Simulation summary

gaseous Mo(NMe2)3, name: tris(dimethylamido)molybdenum
functional: binary-encounter-Bethe (BEB) theory on Hartree-Fock orbitals with an ωB97M-V threshold
remark: not checked against measurements; Hartree-Fock's electronic state may differ from DFT's
electron-impact ionization rate coefficient (Maxwellian electrons, kT = 2 eV): 1e-15 m³/s
electron-impact ionization rate coefficient (Maxwellian electrons, kT = 3 eV): 6.7e-15 m³/s
electron-impact ionization rate coefficient (Maxwellian electrons, kT = 5 eV): 3.9e-14 m³/s
electron-impact ionization rate coefficient (Maxwellian electrons, kT = 10 eV): 1.9e-13 m³/s

monoclinic HfO2 (P21/c, no. 14), Nb_Hf-V_O complex, at the O site with 3 Hf neighbors (average distance 2.08 Å), spin moment 0 μB in the +3 charge state and 1 μB in the +2 charge state
functional: HISS
remark: the pair isn't bound at some charges; such values missed their lab check
emission width at 0 K (electron capture at charge +3): 0.57 eV

Ti_3 on Si(111) terminated with 1 ML CH3, counted as one CH3 per top Si atom, energetically preferred 3D or upright adsorption geometry
functional: r²SCAN+rVV10
shortest Ti-Ti distance within the cluster: 2.26 Å
shortest distance to a surface H atom: 2.15 Å
net Bader charge on the cluster: 0.49 e
net Hirshfeld spin moment on the cluster: 4.0 μB
adhesion energy against the free cluster frozen in this shape (positive if bound): 0.69 eV

reaction POF2(g) → POF(g) + F(g)
functional: PBE0-D3(BJ)//ωB97X-D3(BJ)
remark: not checked against measurements
bond dissociation energy at 0 K: 3.32 eV

extra Ba atom in organosilicate glass (SiCOH) with one methyl group to each Si, total charge +1, EF halfway between the band edges, sample mean over cells with the metal at each cell's lowest-energy site
functional: PBEsol on r²SCAN geometries
remark: not checked against measurements; the glass is a bond-switching model
solution energy (against bulk Ba): -0.10 eV
solution energy (against a free Ba atom): -2.22 eV

P42/nmc tetragonal Hf0.5Zr0.5O2, Co on 3.12% of cation sites, compensating O vacancies on 1.56% of O sites, fully relaxed, single Zr16Hf15CoO63 SQS
functional: DFT-LDA
remark: the same calculation in r2SCAN+rVV10 missed its lab check; the cell is held, and may deform if free
mean static permittivity (at fixed strain): 44.8
lowest principal static permittivity (at fixed strain): 20.3
middle principal static permittivity (at fixed strain): 55.5
highest principal static permittivity (at fixed strain): 58.6

polar orthorhombic (Pca21) ZrO2, (111) film at +1% biaxial strain, uniform polarization reversal with oxygen crossing the cation planes, through Pbcm
functional: r²SCAN+rVV10
remark: this method missed its lab check; real films switch at far lower fields
intrinsic coercive field from the path's steepest slope (forward): 14.3 MV/cm
intrinsic coercive field from the path's steepest slope (backward): 14.3 MV/cm

3-layer stack of GaSe in AbbA BccB CbbC stacking, site order: bottom to top, uppercase = anion
functional: r²SCAN+rVV10
remark: not checked against measurements
valence band maximum relative to the vacuum above (at 0.11 of the way from Γ to K): -5.584 eV
share of the valence band maximum on layer 1 from the bottom: 25 %
share of the valence band maximum on layer 2 from the bottom: 50 %
share of the valence band maximum on layer 3 from the bottom: 24 %
conduction band minimum relative to the vacuum above (at Γ): -3.753 eV
share of the conduction band minimum on layer 1 from the bottom: 31 %